First-principles data

Formula; Space group; Case; Functional; Remark; Result
gas-phase reaction WOCl4 + NH3 → WOCl3(NH2) + HCl; -; -; PBE0-D3(BJ); -; "absolute value of the TS imaginary frequency 589 cm⁻¹; TS N-H bond distance (cleaving bond) 1.513 Å; TS W-Cl bond distance (cleaving bond) 2.839 Å; interatomic distance between chlorine and hydrogen in the transition state, for the bond that forms 1.416 Å; interatomic distance between tungsten and nitrogen in the transition state, for the bond that forms 2.015 Å"
Si0.5Ge0.5(100)-(2×1) surface, each dimer atom capped by one H; -; "etch step (*Ge)Ge(OH)3 + H2O(g) → *GeH + Ge(OH)4(g) (H2O breaking the last Ge-Ge back bond; once the site has reacted with 2 H2O), surface unit cell of 1.22 nm²"; rev-vdW-DF2//r2SCAN+rVV10; "not checked against measurements; one random arrangement of the alloy"; "ΔE_ads before reaction (negative if bound) -0.43 eV; ΔE_rxn (separated reactants → separated products) 0.33 eV; reaction energy before product desorption, relative to the separated reactants -0.12 eV; product desorption energy 0.45 eV"
gaseous BF2(NH3); -; name: amminedifluoroboron; r2SCAN-D4//ωB97X-D3(BJ); "not checked against measurements; a structure keeps a stray imaginary mode"; adiabatic IE 5.52 eV
clean Si(111)-2×2 with adatoms; -; "reaction SiH3CH3(g) → SiH3* + CH3* (dissociative adsorption; SiH3 goes to the Si rest atom and CH3 to the Si adatom) at an adatom and the nearest rest atom (bare Si and bare Si), 1.54 nm² surface cell"; HSE06-D3(BJ)//r2SCAN+rVV10; its k-points omit Γ, so the gap may be too wide; "calculated pre-reaction bandgap of the thin slab with surface states included 1.11 eV; highest occupied level of the slab relative to the vacuum level before the reaction -5.26 eV; lowest unoccupied eigenvalue of the slab prior to the step (E_vac = 0) -4.16 eV; calculated gap between the highest occupied and lowest unoccupied levels of the thin slab at the transition state (surface states included) 1.08 eV; calculated electronic gap of the thin slab model with its surface states after reaction and before any product desorbs 1.01 eV"
the gas-phase reaction SeCl(NCO) → SeCl + NCO; -; -; CCSD(T)//PBE0-D3(BJ); not checked against measurements; bond dissociation enthalpy at 298 K 238.1 kJ mol⁻¹
gas-phase reaction Mo(acac)3 → Mo(acac)2 + acac; -; acac: acetylacetonate; a collision-limit estimate on ωB97M(2)//PBE0-D3(BJ) with Lindemann falloff; not checked against measurements; log10 of the upper-bound rate coefficient in s⁻¹ (300 °C, 100 Pa N2 buffer gas) -15.7
wet-etch step in which aqueous HF2⁻ breaks the Si-Ge bond of the SiGe cluster model SiH(OH)2-GeH3; -; extra explicit waters: 3, etchant: 1 M, mechanism: associative; DLPNO-CCSD(T)/CBS//B3LYP-D4 plus ωB97M-V/SMD solvation; "this method missed its lab check; the change with temperature is unreliable; ωB97M-V's barriers for Ge and SiGe are far above those from measured etch rates"; log10 k (Eyring, per bond, k in s⁻¹, 80 °C, 1 M etchant) 3.4
NH2 adsorption complex on clean Cu(111); -; 1.14 intact molecules per nm²; r2SCAN+rVV10; this method missed its lab check; adsorption energy E_ads (negative = exothermic) -2.53 eV
Cu interstitial in a-CaMgSi2O6; -; averaged over the lowest-energy site in each cell; DD-PBE0 on r2SCAN geometries; "not checked against measurements; a learned potential made the glass"; "(+/2+) CTL above the VBM 3.47 eV; (-/+) CTL above the VBM 5.82 eV"
Li adatom on free-standing 1H-MoS2 monolayer with a MoS_3 vacancy cut from the upper face, one Mo removed with three of its S neighbours; -; -; HSE06+rVV10 on r2SCAN+rVV10 geometries; the same calculation in r2SCAN+rVV10 missed its lab check; "binding energy at the most stable site, relative to the free atom (positive = bound) 2.87 eV; penetration transition-state energy vs. free atom -2.61 eV; energy change from an adatom on the pristine sheet to the most stable site -0.94 eV; energy of the penetration transition state referenced to the adatom on the pristine sheet -0.68 eV"
reactant-side complex in the gas-phase protolytic ligand exchange Al(CH3)2Cl + HN(CH3)2 → Al(N(CH3)2)(CH3)2 + HCl; -; singlet state; PW6B95-D3(BJ)//ωB97X-D3(BJ); not checked against measurements; enthalpy change from the free reactants at 298 K -130.6 kJ mol⁻¹
reaction RhCp(CO)2* + H* → Rh(CO)2* + CpH* on Al/Rh-terminated RhAl(110); -; -; rev-vdW-DF2; this method puts whole depositions too far uphill; reaction energy with each species adsorbed separately -0.46 eV
surface reaction CH3I_ads → CH3_ads + I_ads on IrAl(110), Al/Ir termination; -; -; harmonic transition-state theory on RPBE//rev-vdW-DF2; -; "200 °C forward rate constant, log10(k/s⁻¹) 3.0; 300 °C forward rate constant, log10(k/s⁻¹) 4.8; 400 °C forward rate constant, log10(k/s⁻¹) 6.0; log10 of the reverse rate coefficient in s⁻¹ per surface site at 300 °C, for unit coverages of the reacting species -4.1; log10 of the reactive sticking coefficient at 300 °C -8.7"
Si-C cleavage by HF(aq) in Si(OH)F2-CH2SiH3 (cluster model for SiC or SiCO); -; extra explicit waters: 3, etchant: 1 M, mechanism: associative; r2SCAN-D4/SMD//B3LYP-D4; this method missed its lab check; "largest free energy barrier at 25 °C measured from the reactants or any preceding minimum 131.0 kJ mol⁻¹; log10 k (Eyring, per bond, k in s⁻¹, 25 °C, 1 M etchant) -10.2"
N-for-O substitution with extra H near the interface of a-SiO2 capping a-InGaZnO4 (model 2); -; 1.5 Å deep in a-InGaZnO4, measured from interface 1; DFT (r2SCAN); "one site in one model; not checked against measurements"; energy change on passivation, atoms exchanged with H2 molecules, Fermi level at midgap of amorphous InGaZnO4 (negative if exothermic) -2.10 eV
gas-phase DEA channel BH2(CH=CH2) + e⁻ → C2H3⁻ + BH2; -; -; r2SCAN-D4//ωB97X-D3(BJ); not checked against measurements; thermodynamic energy threshold E_thr at 0 K 4.23 eV
orthorhombic Ni5Al3; Cmmm; Al monovacancy (V_Al), D2h site of multiplicity 2, lattice parameter a smaller than b; r2SCAN + dilute-defect thermodynamics; this method missed its lab check on diffusion in compounds; "E_f^eff (300 °C, stoichiometric) 1.53 eV; E_f^eff (300 °C, 0.2 at.% excess Al) 1.80 eV; E_f^eff (300 °C, 0.2 at.% excess Ni) 1.26 eV"
dissociation of MoO(OH)Cl* into MoOCl* and OH* on Mo/N-terminated β-Mo2N(001); -; -; r2SCAN+rVV10//rev-vdW-DF2; the same calculation in rev-vdW-DF2 missed its lab check; intrinsic activation energy of the surface step, from the adsorbed reactant 0.65 eV
a free-standing (010) film of 6 cation layers cut from monoclinic (P21/c) Hf0.5Zr0.5O2; -; Hf and Zr in alternate planes, with 1 HCl taken up on each face per 27 Å² cell; r2SCAN+rVV10; "not checked against measurements; sensitive to the arrangement of H"; "mean Bader charge of the cations in cation layer 1 from the higher-vacuum-level face 2.61 e; mean Bader charge of the cations in cation layer 2 from the higher-vacuum-level face 2.66 e; mean Bader charge of the cations in cation layer 3 from the higher-vacuum-level face 2.66 e; mean Bader charge of the cations in cation layer 4 from the higher-vacuum-level face 2.66 e; mean Bader charge of the cations in cation layer 5 from the higher-vacuum-level face 2.66 e; mean Bader charge of the cations in cation layer 6 from the higher-vacuum-level face 2.61 e"
amorphous In-Ga mixed oxide with a molar In-to-Ga ratio of 3:1; -; "Ga atom (bonded to 4 O; 3.69 Å from the defect) at interstitial H (charge -1; as a hydroxyl; nearest metals Ga at 2.4 Å, Ga at 2.5 Å, In at 2.7 Å, Ga at 2.8 Å and In at 3.0 Å)"; HSE06 on r2SCAN geometries; "such values missed their lab check; a learned potential made the glass; it may ionize in a larger cell; metals trap two of the electrons, and in HSE06 such forms are almost never as stable as charge +1; includes a lasting rearrangement of the glass; the sign means little, as η is near 1"; ⁷¹Ga QCC (C_Q) -19.5 MHz
Ru interstitial in a-Ta2O5; -; charge state +4, EF at midgap, averaged over the lowest-energy site of each cell; DD-PBE0 on r2SCAN geometries; "not checked against measurements; a learned potential made the glass"; E_sol vs. isolated Ru atom -4.75 eV
GaMe3 adsorbed on bare amorphous InGaZnO4; -; 0.86 intact molecules per nm²; r2SCAN+rVV10; "not checked against measurements; one small patch, and a learned potential made the glass; at best metastable, as a reacted form is lower in r2SCAN+rVV10"; adsorption energy E_ads (negative = exothermic) -1.73 eV
reaction Si(OSiH3)F2-OSiH3 + HF + CH3COOH (aq, Si-O cleavage, SiO2 cluster model); -; 3 additional explicit water molecules, 1 M preassociated etchant, associative pathway; ωB97M-V/C-PCM//B3LYP-D4; "this method missed its lab check; the change with temperature is unreliable"; base-10 logarithm of the per-bond Eyring rate in s⁻¹ at 80 °C and a pre-associated etchant concentration of 1 mol L⁻¹ 2.9
Ru(0001) with 1.0 Cl per nm² on its terrace; -; etch step *RuO3 + *Cl → RuO3Cl(g) (the Ru is an adatom, and takes Cl from the terrace), 1.01 nm² cell; RPBE//r2SCAN+rVV10; "not checked against measurements; a higher saddle may lie on the way; a lower path may exist; a structure isn't fully relaxed"; forward activation energy 1.22 eV
InGaZnO4 (R3m) with Sb on 11.1% of the Zn sites (1.4×10²¹ cm⁻³); -; crystal with Ga and Zn in separate layers, periodic array of neutral dopants, at the undoped r2SCAN lattice, no spin-orbit coupling; DFT (r2SCAN); not checked against measurements; Fermi energy measured from the bottom of the conduction band in the dopant-free host with as many added electrons and a uniform neutralizing background 1.344 eV
GaP; -; Al-for-Ga substitution (Al_Ga), chemical potentials referenced to the elemental phases; r2SCAN with HSE06 band edges; not checked against measurements; "formation energy ΔEf with the Fermi level at the center of the bandgap -0.42 eV; thermodynamically stable charge state at EF = E_VBM + Eg/2 0.00 e"
product complex of the gas-phase reaction Si(CH3)2(N(CH3)2)2 + cyclo[NHSiH2NHSiH2] → Si(CH3)2(N(CH3)2)(cyclo[NSiH2NHSiH2]) + HN(CH3)2; -; "singlet; second reactant: a molecular model of a silazane ring of two Si; surface modeled: silicon nitride"; r2SCAN-D4//ωB97X-D3(BJ); "not checked against measurements; a structure keeps a stray imaginary mode"; enthalpy change from the free reactants at 298 K -69.5 kJ mol⁻¹
amorphous Ga-Zn mixed oxide with a molar Ga-to-Zn ratio of 1:5; -; Zn atom (bonded to 4 O at 1.95 to 2.18 Å), defect-free quenched configuration #2; DFT (r2SCAN); "such values missed their lab check; a learned potential made the glass"; "⁶⁷Zn quadrupole coupling constant (C_Q) 20.4 MHz; η (EFG) 0.10"
gas-phase reaction Sr(NMe2)2 → Sr(NMe2) + NMe2; -; -; CCSD(T)//PBE0-D3(BJ); not checked against measurements; bond dissociation enthalpy at 298 K 251.2 kJ mol⁻¹
Ir; Fm-3m; free-standing 0.68 nm thick (110) film, 5 atomic layers, with 9.5 O atoms/nm² adsorbed in an ordered layer on the top face, 300 K, current along [1-10]; DFT (r2SCAN); not checked against measurements; "width-normalized ballistic conductance at ΔEF = -0.2 eV 10.2 G₀/nm; width-normalized ballistic conductance at ΔEF = -0.1 eV 10.1 G₀/nm; width-normalized ballistic conductance at ΔEF = +0.1 eV 11.8 G₀/nm; width-normalized ballistic conductance at ΔEF = +0.2 eV 14.2 G₀/nm"
B1-structure GaN with O at an anion-site fraction of 12.5% and charge-compensating cation vacancies at a cation-site fraction of 4.17%; -; relaxed lattice, Ga46N42O6 simulation cell; HSE06 on r2SCAN+rVV10 geometries; not checked against measurements; "valence band edge relative to the wurtzite VBM, with levels aligned at the anions -0.47 eV; CBM offset from the wurtzite phase with alignment at the anions -0.65 eV"
Ge_2O≡Ge dangling bond near the Ge(001)/GeO2 interface; -; 0.9 Å into the Ge from interface 1, total charge 0, reaction: Ge-H → bare Ge + H in a nearby bond; HISS + transition-state theory with a kT/h prefactor; "one path at one site in one model; not checked against measurements"; "log10 of the forward rate constant (s⁻¹) from the ZPE-corrected barrier at 125 °C -14.8; log10 of the forward rate constant (s⁻¹) from the ZPE-corrected barrier at 400 °C -3.3; log10 of the backward rate constant in s⁻¹, including ZPE correction, at 125 °C 4.4; log10 of the backward rate constant in s⁻¹, including ZPE correction, at 400 °C 8.1"